* Pd_Rh substitutional defect 3.3 Å beneath the Si-terminated MnP-type RhSi(011) surface, axes chosen so that b < a < c: BEEF-vdW on rescaled rev-vdW-DF2 geometries (remark: the same calculation in rev-vdW-DF2 missed its lab check on pure metals) ΔE<sub>sub</sub> (Pd from Pd(s), Rh to Rh(s)) 0.50 eV